Simulation summary

PBE0-D3(BJ) on r2SCAN+rVV10 geometries gives the reaction Ti-O + HCl → Ti-Cl + H-O of one molecule with one Ti-O bond in TiO$_2$ in non-crystalline form (at one 2.08 Å bond picked for a low transition state and for a low product, with the attacked Ti bonded to 5 O, and the leaving O to 2 Ti at an angle of 143° to the bond) (remark: a learned potential made the glass; the molecule falls apart with no barrier; the attacked bond doesn't fully break) a calculated E$_g$ (supercell, Γ, product state) of 4.63 eV.
DFT-PBEsol predicts that a single nitrogen adatom on a bare InP(110) surface (remark: the same calculation in r2SCAN+rVV10 missed its lab check on barriers; the adatom is metastable, as it's lower once it enters or rearranges the surface; it may sink or react before it hops) has an activation energy for adatom hopping along the easiest direction of 1.228 eV.
HSE06-D3(BJ)//r2SCAN+rVV10 predicts that the reaction O-Sn(NMe2)2(OH)* + H2O → O-Sn(NMe2)(OH)2* + HNMe2 (co-reactant's ligand exchange; following O-H* + Sn(NMe2)4 → O-Sn(NMe2)3* + HNMe2 and then O-Sn(NMe2)3* + H2O → O-Sn(NMe2)2(OH)* + HNMe2; the grafted Sn is bonded to one O of the surface) on α-cristobalite SiO$_2$(101) at a hydroxyl coverage of 4.9 nm⁻² (one OH per silanol Si) (1.63 nm² cell) (remark: r2SCAN+rVV10 missed its lab check on barriers) has an E$_{act}$ (adsorbed reactants → TS) of 0.44 eV, an E$_{TS}$ relative to the separated reactants of -0.35 eV, a ΔE‡_rev (adsorbed products → TS) of 0.95 eV and an overall activation energy (maximum energy increase from any state to any later state, including desorption) of 1.13 eV.
PW6B95-D3(BJ)//ωB97X-D3(BJ) predicts that the reactant complex of the gas-phase abstraction Ru(cod)(CO)3 + CH3 → Ru(cyclo[CH2CH2CHCHCH2CHCHCH])(CO)3 + CH4 (doublet; cod: 1,5-cyclooctadiene) (remark: not checked against measurements) has a relative enthalpy at 298 K (vs. separated reactants) of -5.2 kJ/mol.
harmonic transition-state theory on optB88-vdW//rev-vdW-DF2 predicts that the elementary step chd* → cyclo[CH$_2$CHCHCHCHCH]* + H* on Ru(0001) with coadsorbed C$_2$H$_5$ at 4.9 per nm² (1.02 nm² cell, chd: 1,3-cyclohexadiene) (remark: the same calculation in rev-vdW-DF2 missed its lab check on clean surfaces' barriers; the layer has a lower arrangement that the search missed; the layer rearranges into a higher form than its reference, and a lower one may exist; the search may have missed a lower arrangement of the layer; any barrier to entering the layer is left out; may be too fast, as any rise to the separated fragments isn't counted) has a common logarithm of the reaction probability per surface collision from the gas phase at 300 °C, layer blocking not included of -1.4.
r2SCAN on HSE06 geometries predicts that La$_\text{Al}$-Cu$_\text{i}$ in alpha-Al$_2$O$_3$ (charge 0, spin 1/2, about C1 symmetry, nucleus: La with 9 O at 2.15 to 2.95 Å, part of the defect, 2.78 Å from the atom with the most spin) (remark: hardly checked against measurements for such a metal; this charge is never the stable one; the isotropic part lacks core polarization) has an A$_{iso}$(¹³⁹La) of 167 MHz and an anisotropic ¹³⁹La hyperfine coupling constant b (A∥ = a + 2b) of 18.1 MHz.
DFT-r2SCAN predicts that an O atom (bonded to 1 Ga and 2 Zn; 3.57 Å from the defect) at an O vacancy (charge +2; the missing O was bonded to 1 Ga and 2 Zn; nearest metals Ga at 1.9 Å, Zn at 2.6 Å, Zn at 3.0 Å, Ga at 3.0 Å and Zn at 3.6 Å) in amorphous gallium-zinc oxide (1:2 Ga:Zn) (remark: such values missed their lab check; a learned potential made the glass) has a ¹⁷O quadrupolar coupling constant C_Q of 3.21 MHz and a quadrupolar asymmetry parameter η$_Q$ of 0.51.
PBE0-D3(BJ)//ωB97X-D3(BJ) gives the protolytic ligand substitution of ZrCl$_4$(g) with (CH$_3$)$_3$CNH$_2$(g) that produces Zr((CH$_3$)$_3$CNH)Cl$_3$(g) and releases HCl(g) (remark: the same calculation in ωB97M-V missed its lab check on transition metals' reaction enthalpies) a ΔH$_r$(T = 298 K) of 59.5 kJ/mol.
r2SCAN ΔSCF on r2SCAN+rVV10 geometries gives a C atom (in C6H17HfN2O; bonded to 3 H and N; one of 2 alike) of the adsorbed product of the step O-Hf(NEtMe)3* + H2O → O-Hf(NEtMe)2(OH)* + HNEtMe (earlier: Hf(NEtMe)4 binds at O-H and loses NEtMe as HNEtMe) on hydroxylated monoclinic ZrO$_2$ (001) facet with 7.5 μ-OH groups per nm² (coverage 0.93 per nm²) (remark: its lab check passed, but had no case like this; the product may have lower forms) a BE(C 1s) relative to E$_{vac}$ of the surface prior to adsorption (single-line experimental calibration) of 290.18 eV.
DFT-HSE06 predicts that an As vacancy near the As-terminated In$_{0.5}$Ga$_{0.5}$As(001)/Al$_2$O$_3$ interface (6.8 Å into the In0.5Ga0.5As from interface 1, the upper As-terminated (001) face of In0.5Ga0.5As against Al2O3, at a site bonded to 2 Ga + 2 In) (remark: one site in one model; shallow levels aren't counted) has a charge state stable throughout the band gap of In$_{0.5}$Ga$_{0.5}$As of 1 e.
DFT-HSE06 gives a Ru$_\text{Si}$ center in 4H-SiC (on the hexagonal site of Si, net spin 0 μB at charge 0 and 1 μB at charge -1) a transition level ε(0/-) measured from the VBM of 2.71 eV and a transition level ε(0/-) measured down from the CBM of 0.43 eV.
rev-vdW-DF2//r2SCAN+rVV10 gives the etch step (*Si)3Si(OH) + HF(g) + HF(g) → (*Si)2SiF(OH) + *SiH + HF(g) (HF breaking the Si-Si back bond, with a second HF as the proton's relay) on fully OH-capped Si(111) (1:1 ratio of OH to top-layer Si) (1.15 nm² cell) (remark: r2SCAN+rVV10 missed its lab check on barriers) an E$_{act}$ (adsorbed reactants → TS) of 1.99 eV, a barrier height relative to the separated reactants of 0.37 eV and a ΔE‡_rev (adsorbed products → TS) of 1.35 eV.
transition-state theory with Eckart tunneling on PW6B95-D3(BJ)//ωB97X-D3(BJ) predicts that the oxidative addition Ir(acac)(cod)(g) + SiH$_2$Cl$_2$(g) → IrH(SiHCl$_2$)(acac)(cod)(g) (acac: acetylacetonate, cod: 1,5-cyclooctadiene) (remark: the same calculation in ωB97M-V missed its lab check on rates; overstated, as the saddle lies below the reactants; may be far slower at low pressure) has a decadic logarithm of the reaction rate constant in cm³ per molecule per second at 100 °C in the high-pressure limit of -16.2, a decadic logarithm of the reaction rate constant in cm³ per molecule per second at 200 °C in the high-pressure limit of -16.2, a decadic logarithm of the reaction rate constant in cm³ per molecule per second at 300 °C in the high-pressure limit of -16.1 and a decadic logarithm of the reaction rate constant in cm³ per molecule per second at 400 °C in the high-pressure limit of -16.0.
rev-vdW-DF2 predicts that the dissociation of Al(N(CH$_3$)$_2$)2F* into Al(N(CH$_3$)$_2$)2* and F* on Al/Ru-terminated RuAl(110) (remark: this method puts whole depositions too far uphill) has a surface reaction energy ΔE, each adsorbate in its own cell of 1.07 eV.
r2SCAN+rVV10 on rescaled PBEsol geometries predicts that the solute element Sn at the (111)-oriented free surface of cubic Rh (Fm-3m, cubic) (unreconstructed, with the B step (close-packed, with a triangular microfacet), on the vicinal (332) surface with terraces 12.3 Å wide, one Sn per 8.0 Å of step) (remark: this method missed its lab check; run without spin, though the metal is nearly magnetic) has an energetic preference for the best step site over the best terrace site (positive for accumulation at steps) of 0.39 eV, a step energy change Δβ per unit length (Sn moved from terrace to step) of -48 meV/Å, a log10 enrichment factor of the preferred step site over the preferred terrace site from dilute-limit Boltzmann statistics at 25 °C of 6.5, a log10 enrichment factor of the preferred step site over the preferred terrace site from dilute-limit Boltzmann statistics at 200 °C of 4.1 and a log10 enrichment factor of the preferred step site over the preferred terrace site from dilute-limit Boltzmann statistics at 400 °C of 2.9.
PBEsol ΔSCF on r2SCAN+rVV10 geometries predicts that a surface Ni atom (bonded to 5 Si, and to Sn of the adsorbate; level with the adsorbate-free surface's top heavy atom) beside intact adsorbed Sn(NMe2)4 on clean NiSi(010) (Pnma setting, b the shortest axis) (coverage 0.44 per nm²) (remark: its lab check passed, but had no case like this; the thin slab distorts; the surface is metastable, as it has a lower form; at best metastable, as a reacted form is lower) has a XPS chemical shift of Ni 2p3/2 from the substrate component of -0.80 eV.
RPBE predicts that diffusion of the interstitial N along the coincidence interface of IrAl(110) with O-terminated α-quartz SiO2(0001) (matched at 10:6 surface cells, rotated by 0°, SiO2 strained by 1.4% and -0.6%) (remark: the same calculation in r2SCAN missed its lab check; an idealized interface) has a migration energy barrier in the [001] direction of 2.08 eV, a migration energy barrier in the [1-10] direction of 1.86 eV, an excess migration barrier over bulk for the easiest direction of 1.42 eV and a migration barrier in the easiest direction minus the bulk's, plus the segregation energy of -1.61 eV.
r2SCAN + T-matrix and Boltzmann transport gives interstitial As in monoclinic HfO2 (P21/c) (charge +3, no free-carrier scattering, 1e20 defects/cm³) (remark: this method missed its lab check on dopants that give free carriers; the defect's scattering is probably a little low; the host's anharmonic force constants fit less well than usual) an average phonon-defect relaxation rate 1/τ at 1.5 THz, force-constant change only of 7.2 ns⁻¹, an average phonon-defect relaxation rate 1/τ at 2 THz, force-constant change only of 28 ns⁻¹, an average phonon-defect relaxation rate 1/τ at 3 THz, force-constant change only of 120 ns⁻¹, an average phonon-defect relaxation rate 1/τ at 4 THz, force-constant change only of 150 ns⁻¹, an average phonon-defect relaxation rate 1/τ at 6 THz, force-constant change only of 170 ns⁻¹ and an average phonon-defect relaxation rate 1/τ at 8 THz, force-constant change only of 200 ns⁻¹.
PBEsol ΔSCF on r2SCAN+rVV10 geometries gives a surface Ir atom (bonded to 9 Ir, and to O of the adsorbate; 0.1 Å above the adsorbate-free surface's top heavy atom; one of 3 alike) beside the adsorbed product of the step OMe* → O* + CH3* (earlier: OMe is adsorbed alone) on clean Ir(111) (coverage 0.98 per nm²) (remark: the product may have lower forms) an E$_B$(Ir 4f7/2) (E$_F$ = 0, calibrated to one experimental line) of 60.59 eV and a XPS chemical shift of Ir 4f7/2 from the substrate component of -0.22 eV.
rev-vdW-DF2 predicts that C$_2$H$_2$ on Al/Co-terminated CoAl(110) with 4.4 preadsorbed AlCl per nm² (0.91 nm² cell) (remark: this method missed its lab check on clean surfaces) has an E$_{ad}$ (negative = bound) of -3.07 eV and a change in adsorbate binding energy from the clean surface (positive = weakened, negative = strengthened) of -0.01 eV.
r2SCAN+rVV10 predicts that F on Se's site in free-standing monolayer WSe2 (2H) under 2% biaxial tension (remark: a lower bound, as the guest's own compounds aren't counted; not checked against measurements) has a formation energy in charge state 0, W-rich conditions, with F in equilibrium with F$_2$ gas of -1.20 eV and a formation energy in charge state 0, Se-rich conditions, with F in equilibrium with F$_2$ gas of -0.41 eV.
r2SCAN+rVV10//rev-vdW-DF2 gives the reaction CHNH* → CH* + NH* on Al-terminated Ni2Al3(10-11) (remark: not checked against measurements) a surface reaction energy ΔE, each adsorbate in its own cell of -1.51 eV.
HSE06 on r2SCAN geometries predicts that an In atom (with a share of the trapped electrons; neighbours O at 2.17, 2.22, 2.22, 2.25 and 2.64 Å; nearest metal In at 2.83 Å; 5.46 Å from the defect) at interstitial H (charge -1; as a hydroxyl; nearest metals Zn at 2.4 Å, In at 2.6 Å, In at 2.7 Å, Zn at 2.8 Å and In at 2.9 Å) in amorphous In-Zn oxide (In:Zn = 2:1) (remark: such values missed their lab check, which had only other elements; a learned potential made the glass; it may ionize in a larger cell; metals trap two of the electrons, and in HSE06 such forms are almost never as stable as charge +1; includes a lasting rearrangement of the glass) has a C_Q(¹¹⁵In) of 211 MHz and a quadrupolar asymmetry parameter η$_Q$ of 0.84.
transition-state theory on RPBE//r2SCAN+rVV10 predicts that the reaction Sn (adatom) + Si (top layer) → Sn (top layer) + Si (adatom) (an adatom's exchange into the top layer) on adsorbate-free Si(001)-(2×1) strained biaxially by +1.5% in the surface plane (2.44 nm² cell) (remark: not checked against measurements; a higher saddle may lie on the way; its electronic state is in doubt) has a log10 of k in 1/s for the activated step at a temperature of 400 °C of 4.3, a log10 of k in 1/s for the activated step at a temperature of 600 °C of 6.2, a log10 of k in 1/s for the activated step at a temperature of 800 °C of 7.5 and a log10 of k in 1/s for the activated step at a temperature of 1000 °C of 8.3.
DFT-r2SCAN gives substitutional W_Al at the coincidence boundary between NiAl (110) and bcc Ta (110) (one solute atom per 0.70 nm², matched at 2:3 surface cells, rotated by 0°, Ta strained by 0.1% and 0.1%) (remark: this method missed its lab check; an idealized interface, with no sites tried inside the Ta; the conductor would break within itself first) a Rice-Wang embrittlement energy per solute atom, signed negative for embrittlers and positive for cohesion enhancers, solute ending up on the Ta fracture surface of 2.55 eV and a work of separation with solute minus that without, per area (solute on the Ta side of the fracture) of 0.59 J/m^2.
transition-state theory on r2SCAN+rVV10 with PBEsol's prefactor gives a lone Ti adatom on stepped Hf(0001) at the B step (triangular microfacet) (remark: this method missed its lab check on barriers; functionals disagree on its spin; the slab's magnetism may be an artefact) an interlayer mass-transport rate per path, hopping mechanism, downward, at 25 °C of 3.8e-09 s⁻¹, an interlayer mass-transport rate per path, hopping mechanism, downward, at 100 °C of 5.3e-05 s⁻¹, an interlayer mass-transport rate per path, hopping mechanism, downward, at 250 °C of 2.8 s⁻¹ and an interlayer mass-transport rate per path, hopping mechanism, downward, at 400 °C of 1200 s⁻¹.
HSE06 on r2SCAN geometries predicts that bulk GaAs (F-43m) in which Ca substitutes for 6.25% of the Ga (N_Ca = 1.4×10²¹ cm⁻³) (periodic array of neutral dopants, at the undoped r2SCAN lattice, no spin-orbit coupling) (remark: not checked against measurements) has a root-mean-square matrix element for hole scattering by dopants, multiplied by the cell volume, at wavevector transfer 0.78 Å⁻¹ and 0.29 eV from the band edge of 75 eV Å³.
optB88-vdW on rev-vdW-DF2 geometries gives an ordered monolayer of the carboxylic acid C12H25NO2 (R-COOH → RCOO* + ½ H2, R = 11-aminoundecyl) on clean Mo(110) (3.58 molecules per nm², 1 per cell) (remark: not checked against measurements; noisy by about 0.05 eV) a φ (uncoated substrate) of 4.85 eV.
RPBE//rev-vdW-DF2 gives COH adsorbed on the Al/Cu-terminated (001) surface of η2-CuAl, indexed with b < c < a (remark: the same calculation in rev-vdW-DF2 missed its lab check) a formation energy w.r.t. CH$_4$(g) + H$_2$O(g) + H$_2$(g) of 3.26 eV.
rev-vdW-DF2//r2SCAN+rVV10 predicts that the etch step (*Ge)2(*GeH)SiH + HCl(g) → (*Ge)(*GeH)SiHCl + *GeH (HCl breaking the Si-Ge back bond) on Si$_{0.5}$Ge$_{0.5}$(100)-(2×1):H (one H per dimer atom) (at the Si that starts bonded to H at 1.49, Ge at 2.38, Ge at 2.39 and Ge at 2.45 Å, whose 2.38 Å bond breaks, 1.22 nm² cell) (remark: not checked against measurements; one random arrangement of the alloy) has an adsorption energy ΔE$_{ads}$ of the unreacted species (more negative = more strongly bound) of -0.20 eV, an energy of the product state with respect to the non-interacting reactants of 0.00 eV and an energy of reaction from isolated reactants to product at the most favorable site sampled of -0.18 eV.
DFT-r2SCAN gives oxygen interstitial in a-InGaZnO$_4$ (mean over sites) (remark: a learned potential made the glass; not checked against measurements; it may sooner change its charge at some sites; a lower hop is often missed) a lowest single-hop barrier (charge -2, the spare oxide ion moves on) of 0.89 eV.
a mean-field microkinetic model on optB88-vdW//rev-vdW-DF2 (worse than guessing on published processes) predicts that thermal ALD of W on W(110) from W(CO)6, then N2H4 (doses: 10 Pa for 2 s then 100 Pa for 10 s, with 5 s purges) (remark: this model missed its lab check; the model has no sink for the precursor's carbon, so any that stays limits growth; saturation is unsure, as dense layers rebuild the surface; no growth of W, with solid W2N favoured; that may be false, as this functional puts deposition too far uphill) has a net GPC (W, 100 °C) of 0.00 atoms/nm², a net GPC (W, 200 °C) of 0.00 atoms/nm² and a net GPC (W, 300 °C) of 0.00 atoms/nm².